Compound	Functional	Static permittivity
SiO<sub>2</sub> zeolite TON with 8 bridging CF<sub>2</sub> groups	PBE perturbation theory for the electronic part and Born charges, with r2SCAN-D4 force constants	3.85